First-principles data

With DFT-PBEsol, we obtain for Os3Ge [Pm-3m] a net moment of 0.15 μB per atom.

With DFT-HSE06, we obtain for Ni5Co2Ag4 [Cm, No. 8] a net moment of 0.77 μB per atom.

Calculations on PuGa2 [P6/mmm, No. 191] with HISS yield a net moment of 1.80 μB per atom.

With OFR2, we obtain for LaCrC2 [Amm2, No. 38] (pressure: 8 GPa) a net moment of 0.36 μB per atom.